Computed values

1. free-standing (101) slab of tetragonal (P42/nmc) HfO2 with 6 cation layers, indexed on a 3.6 × 3.6 × 5.2 Å cell, bare, doped with 1 Y for Hf and 1 interstitial H per 45 Å² cell, dopants in the middle layers: r2SCAN+rVV10 (remark: not checked against measurements; the doped film is only metastable) solution energy (taking up bixbyite Y2O3 and H2O and giving off monoclinic HfO2) 0.321 eV per Y, absolute change in vacuum-level offset upon doping 0.16 eV
2. a free-standing (101) film of 6 cation layers cut from tetragonal (P42/nmc) ZrO2, indexed on a 3.6 × 3.6 × 5.2 Å cell, bare, doped with 2 Y for Zr and 1 O vacancy per 45 Å² cell, dopants in the middle layers: r2SCAN on r2SCAN+rVV10 geometries (remark: not checked against measurements; the doped film is only metastable) dopant formation energy with bixbyite Y2O3 as source and monoclinic ZrO2 as sink -0.124 eV per Y, absolute change in vacuum-level offset upon doping 0.05 eV
3. free-standing α-Al2O3(01-12) thin film (corundum, R-3c, 8 cation layers), indexed on a 4.8 × 4.8 × 13.0 Å cell, 2×2 cell, bare, doped with 1 Y for Al per 97 Å² cell, dopants in the outermost cation layer: LDA on r2SCAN+rVV10 geometries (remark: not checked against measurements) solution energy (taking up bixbyite Y2O3 and giving off corundum) -0.044 eV per Y, Δ(E_vac,near − E_vac,far) on doping (faces near to and far from the dopants) -0.91 eV